DFT results

rVV10 predicts that a neutral native oxygen interstitial (Oᵢ) in portlandite CaH₂O₂ (45-atom host supercell, chemical potentials taken from the elemental phases) has a formation energy of 0.90 eV.
DFT-PBEsol predicts that ordered W₀.₆₂₅Mo₀.₃₇₅ (101̄0) (R32) (film thickness 6.1 Å) has a density of states within about 0.2 eV of the Fermi level of 0.995 states/eV per atom.
DFT-PBEsol predicts that O12 V5 (P1) has a largest spin moment on one atom of 0.424 μB.
DFT-PBEsol predicts that a slab model of the (010) surface of Au1 Ca1 Zn2 (slab thickness of about 10 Å, indexed in the ordered cell, Ca atoms nearest the surface replaced with Li) (remark: doubtful) has a density of states within about 0.2 eV of the Fermi level of 0.382 states/eV per atom.
DFT-r2SCAN gives Cr1 Os4 Ru1 V6 (Imm2) a formation energy of -0.32 eV per atom.
DFT-r2SCAN predicts that Ba2 O6 Ta1 Zr1 (Fm3̄m) has a Poisson's ratio (Hill average) of 0.273, a longitudinal speed of sound in a polycrystal of 6.372 km/s, a transverse speed of sound in a polycrystal of 3.563 km/s and an elastic Debye temperature of 486.7 K.
DFT-r2SCAN gives a germanium atom occupying an arsenic lattice site (Ge_{As}) in As1 Au1 Eu1 (P6₃/mmc) (1 in every 8 substituted) a density of states within about 0.4 eV of the Fermi level of 2.418 states/eV per atom, a spin polarisation near the Fermi level of 97.09 %, a net spin moment of the cell of 55.21 μB and a largest spin moment on one atom of 6.880 μB.
HSE06+D3(BJ) predicts that As substituting for S (site 1 of 4) in W3SnS4Se4 (Pm) (1 in 8) has a substitution energy of 2.12 eV.
DFT-HSE06 predicts that the (001) surface of LaZr8 (I4/mmm) (4.5 Å film) (remark: doubtful: it includes the strain energy of another functional's geometry) has a surface energy of 1.13 J/m².
DFT-HSE06 gives a vanadium atom occupying a chromium lattice site in chromium pentafluoride (Pbcm) (1 in every 4 substituted) (remark: doubtful) a calculated widest gap near the Fermi level of 2.979 eV.
r²SCAN-L gives Pd1 Zn3 (I4/mmm) (remark: doubtful: it includes the strain energy of another functional's geometry) a formation energy of -0.33 eV per atom.
DFT-PBEsol gives Pb6 Se5 (C2/m) a volume of 29.3 Å³ per atom.